Calculated properties

r2SCAN predicts that SrIr$_{6}$Ge$_{3}$Si (No. 187) has an average Bader volume of Sr of 15.7 Å3, an average Bader volume of Ir of 18.3 Å3, an average Bader volume of Ge of 13.1 Å3 and an average Bader volume of Si of 7.2 Å3. r2SCAN predicts that intermetallic Ba$_{8}$Sr$_{2}$Zn (No. 71) has an average Bader volume of Ba of 54.8 Å3, an average Bader volume of Sr of 75.7 Å3 and an average Bader volume of Zn of 61.0 Å3. r2SCAN gives La8RuRh5 (I-4) an average Bader volume of La of 23.4 Å3, an average Bader volume of Ru of 29.2 Å3 and an average Bader volume of Rh of 29.1 Å3. r2SCAN predicts that the strontium iridium germanide SrIr$_{4}$Ge$_{6}$ (No. 121) has an average Bader volume of Sr of 16.6 Å3, an average Bader volume of Ir of 20.6 Å3 and an average Bader volume of Ge of 16.7 Å3. r2SCAN gives Pd5Ag2Sn (I4/mmm) an average Bader volume of Pd of 16.2 Å3, an average Bader volume of Ag of 15.9 Å3 and an average Bader volume of Sn of 15.2 Å3. r2SCAN predicts that intermetallic PtAu$_{3}$Zn$_{8}$ (No. 69) has an average Bader volume of Pt of 23.1 Å3, an average Bader volume of Au of 23.6 Å3 and an average Bader volume of Zn of 14.1 Å3. r2SCAN+U gives Sr2NbWO6 (Fm-3m) an average Bader volume of Sr of 16.6 Å3, an average Bader volume of Nb of 8.8 Å3, an average Bader volume of W of 11.8 Å3 and an average Bader volume of O of 13.1 Å3. r2SCAN+U gives Ca₂MgFeSi₄O₁₂ (C2, no. 5) an average Bader volume of Ca of 11.7 Å3, an average Bader volume of Mg of 4.6 Å3, an average Bader volume of Fe of 9.2 Å3, an average Bader volume of Si of 2.8 Å3 and an average Bader volume of O of 14.6 Å3. r2SCAN predicts that SrPdO(AsO$_{4}$) (No. 15) has an average Bader volume of Sr of 16.9 Å3, an average Bader volume of Pd of 14.8 Å3, an average Bader volume of As of 7.9 Å3 and an average Bader volume of O of 14.7 Å3. r2SCAN+rVV10 gives FrPbI$_{2}$Br (No. 123) an average Bader volume of Fr of 51.1 Å3, an average Bader volume of Pb of 24.8 Å3, an average Bader volume of I of 54.7 Å3 and an average Bader volume of Br of 44.9 Å3. r2SCAN gives intermetallic CaIr$_{2}$Ga$_{9}$ (No. 191) an average Bader volume of Ca of 16.2 Å3, an average Bader volume of Ir of 21.3 Å3 and an average Bader volume of Ga of 17.9 Å3. r2SCAN gives the barium indium nitride Ba$_{9}$In$_{3}$N$_{2}$ (No. 164) an average Bader volume of Ba of 33.8 Å3, an average Bader volume of In of 64.1 Å3 and an average Bader volume of N of 19.2 Å3. r2SCAN gives Sr$_{2}$BiSbO$_{6}$ (No. 14) an average Bader volume of Sr of 16.7 Å3, an average Bader volume of Bi of 17.0 Å3, an average Bader volume of Sb of 9.1 Å3 and an average Bader volume of O of 14.6 Å3. r2SCAN predicts that intermetallic YSc$_{2}$MgPt$_{4}$ (No. 166) has an average Bader volume of Y of 14.1 Å3, an average Bader volume of Sc of 10.3 Å3, an average Bader volume of Mg of 5.3 Å3 and an average Bader volume of Pt of 26.6 Å3. r2SCAN gives the zirconium tantalum carbide ZrTaC$_{2}$ (No. 123) an average Bader volume of Zr of 10.7 Å3, an average Bader volume of Ta of 11.5 Å3 and an average Bader volume of C of 12.8 Å3. r2SCAN predicts that Sr6Y2Al4O15 (C2) has an average Bader volume of Sr of 16.9 Å3, an average Bader volume of Y of 12.0 Å3, an average Bader volume of Al of 3.6 Å3 and an average Bader volume of O of 16.5 Å3. r2SCAN predicts that intermetallic Y$_{10}$CoAl$_{3}$ (No. 194) has an average Bader volume of Y of 22.5 Å3, an average Bader volume of Co of 33.2 Å3 and an average Bader volume of Al of 36.7 Å3. r2SCAN gives intermetallic Mn$_{2}$Pd$_{6}$Sn (No. 2) an average Bader volume of Mn of 11.2 Å3, an average Bader volume of Pd of 16.8 Å3 and an average Bader volume of Sn of 15.7 Å3. r2SCAN+rVV10 predicts that Cs4Cr2S5 (P-1) has an average Bader volume of Cs of 37.7 Å3, an average Bader volume of Cr of 11.8 Å3 and an average Bader volume of S of 34.8 Å3. r2SCAN+U predicts that the silver copper fluoride AgCuF$_{4}$ (No. 15) has an average Bader volume of Ag of 14.4 Å3, an average Bader volume of Cu of 9.4 Å3 and an average Bader volume of F of 12.3 Å3. r2SCAN predicts that intermetallic Mn$_{4}$Pd$_{5}$Au (No. 12) has an average Bader volume of Mn of 11.3 Å3, an average Bader volume of Pd of 17.2 Å3 and an average Bader volume of Au of 19.4 Å3. r2SCAN gives Sr2LaAl2O7 (I4/mmm) an average Bader volume of Sr of 15.9 Å3, an average Bader volume of La of 16.3 Å3, an average Bader volume of Al of 3.1 Å3 and an average Bader volume of O of 12.8 Å3. r2SCAN+U+rVV10 gives the copper plutonium chloride Cu$_{2}$PuCl$_{6}$ (No. 14) an average Bader volume of Cu of 14.4 Å3, an average Bader volume of Pu of 18.1 Å3 and an average Bader volume of Cl of 28.1 Å3. r2SCAN predicts that the silver zinc indium antimonide Ag$_{7}$Zn$_{2}$InSb$_{2}$ (No. 65) has an average Bader volume of Ag of 18.9 Å3, an average Bader volume of Zn of 14.9 Å3, an average Bader volume of In of 18.5 Å3 and an average Bader volume of Sb of 24.9 Å3.